Calculated properties

elementary step MoOCl3* → MoCl3* + O* on CO-covered Mo(110) with 10.7 preadsorbed CO per nm², 1.12 nm² of surface per periodic cell
functional: rev-vdW-DF2
remark: the saddle has no imaginary mode on a rigid slab; an earlier saddle may be higher
Mo-O distance in the transition state (breaking bond): 3.02 Å
net Bader charge on the adsorbate in the transition state: -1.07 e
zero-point correction to the forward barrier: 0.00 eV